* Zr<sub>4</sub>CN (110) surface in Imma, orthorhombic: DFT (r2SCAN) (remark: on (110), with the saddle 0.11 eV below the gas) ΔE‡_diss from H<sub>2</sub>(g) (r²SCAN) 0 eV
* Na<sub>2</sub>Au<sub>3</sub>Ga<sub>5</sub> in Cmc2<sub>1</sub>, orthorhombic, V<sub>Na</sub>[0], Na-rich: DFT (r2SCAN) E<sub>form</sub> 1.20 eV
* Ba<sub>7</sub>Ti<sub>6</sub>O<sub>19</sub> in C2/m, monoclinic: hybrid DFT (HSE06) calculated band gap 3.73 eV
* Pr2Co14Al3 in R-3m, (10-11) surface: DFT (r2SCAN) E<sub>vac</sub> − E<sub>F</sub> 3.58 eV
* KLuW2O8 in C2/c: DFT (r2SCAN) ρ 7.64 g/cm^3, energy relative to competing phases -43 meV atom⁻¹, atomization energy per atom 6.41 eV per atom
* Fe<sub>31</sub>Pd<sub>32</sub>Sb in I4/mmm, tetragonal: DFT (r2SCAN) formation energy from the elements -0.12 eV per atom
* K<sub>2</sub>Ga<sub>4</sub>O<sub>7</sub> in P2<sub>1</sub>/c, monoclinic: an optimally tuned hybrid (PBE-based) tuned short-range Fock exchange fraction α 29.6 %, spread of the Wannier function used for tuning 1.04 Å²
* Co<sub>10</sub>SnGe<sub>2</sub>O<sub>16</sub> in R-3m, rhombohedral: r²SCAN+U atomic volume 10.5 Å^3/atom